Computed values

* rhombohedral CdCN2 (space group R-3m, no. 166), Sr substituting for Cd (Sr_Cd), 1 in 13: r²SCAN lattice parameter along the a axis 3.575 Å, unit-cell parameter c 14.60 Å, ⟨dNN⟩ (dopant site, 6-fold coordination) 2.564 Å, ΔV_atom/V_atom 1.880 %
* orthorhombic intermetallic HfRhAl (space group Pnma, no. 62): r²SCAN lattice parameter along the a axis 6.321 Å, b 4.288 Å, unit-cell parameter c 7.456 Å, mass density 10.13 g/cc, mean nearest-neighbour (NN) spacing 2.545 Å, minimum interatomic distance 2.523 Å
* monoclinic MgCu2SiSe3Te (space group Cm, no. 8): HSE06 lattice parameter along the a axis 8.250 Å, b 8.185 Å, unit-cell parameter c 6.887 Å, mass density 4.793 g/cc, mean nearest-neighbour (NN) spacing 2.397 Å, mean interatomic distance between magnesium and its 4 nearest neighbouring atoms 2.653 Å
* Mg2CuAs2O8 (space group P-1): r²SCAN lattice parameter along the a axis 5.061 Å, b 5.333 Å, unit-cell parameter c 6.620 Å
* MgZr3Ti2 (space group P4/mmm), Mn substituting for Mg, 1 in 4: r²SCAN lattice parameter along the a axis 3.062 Å, unit-cell parameter c 13.38 Å, ⟨dNN⟩ (dopant site, 12-fold coordination) 3.183 Å, ΔV_atom/V_atom -1.702 %
* rhombohedral Al4C3, vanadium substituting for Al (4-fold site), 1 in 36: HSE06 lattice parameter along the a axis 3.339 Å, unit-cell parameter c 24.90 Å, ⟨dNN⟩ (dopant site, 4-fold coordination) 2.058 Å, ΔV_atom/V_atom 0.284 %
* tetragonal magnesium vanadium oxide (MgV2O4) (space group I41/amd, no. 141), Au substituting for vanadium (Au_V), 1 in 8: r²SCAN lattice parameter along the a axis 5.929 Å, unit-cell parameter c 8.665 Å, ⟨dNN⟩ (dopant site, 6-fold coordination) 2.371 Å, ΔV_atom/V_atom 3.414 %
* trigonal copper rhodium fluoride (CuRhF6) (space group P-31c, no. 163), O substituting for F (O_F), 2.78% O: r²SCAN lattice parameter along the a axis 4.796 Å, unit-cell parameter c 9.012 Å, ⟨dNN⟩ (dopant site, 2-fold coordination) 1.879 Å, ΔV_atom/V_atom 0.154 %